Calculated properties

- Pb3ZrHfSnO9 [Pm], +0.5% uniaxial strain along [100]: DFT-PBEsol longest Hf bond length in the first coordination shell 2.189 Å, average lateral strain -0.124 %
- HfGeSi2O8 [Pm, #6], (010)-plane biaxial strain: +1.5%: DFT-PBEsol longest Hf bond length in the first coordination shell 2.134 Å, lattice strain perpendicular to the (010) planes -0.899 %
- ordered Hf0.25Zr0.25Ti0.5GeSi [C2, #5], +1.2% uniaxial deformation along [100]: DFT-PBEsol longest Hf bond length in the first coordination shell 2.891 Å, average lateral strain -0.205 %
- Hf3CoRu2B3 [Amm2, #38], (100)-plane biaxial strain: -1%: DFT-PBEsol longest Hf bond length in the first coordination shell 2.787 Å, lattice strain perpendicular to the (100) planes 0.867 %
- Hf5Nb3 [Pm, #6], pressure: 15 GPa: DFT (LDA) longest Hf bond length in the first coordination shell 3.056 Å, relative change in volume ΔV/V_0 -9.057 %
- Hf4Zr3Sn [Pmm2, #25], -0.5% uniaxial deformation along [010]: DFT-PBEsol longest Hf bond length in the first coordination shell 3.199 Å, average lateral strain 0.152 %
- HfSnS4 [C2/m, #12], -1.2% uniaxial deformation along [001]: PBE+D3(BJ) longest Hf bond length in the first coordination shell 2.574 Å, average lateral strain 0.307 %
- HfTiMo2 [P2/m], at 4.5 GPa: DFT-PBEsol longest Hf bond length in the first coordination shell 3.197 Å, relative change in volume ΔV/V_0 -2.362 %